At the HSE level, K2TeBr4I2 in C2/m (biaxially strained by -1% in the (010) plane) shows an a of 13.53 Å, a b lattice parameter of 7.845 Å, a c-axis lattice parameter of 7.952 Å, a volumetric mass density of 3.696 g cm⁻³, an average nearest-neighbor distance of 2.918 Å and a smallest first-neighbour distance of tellurium of 2.707 Å.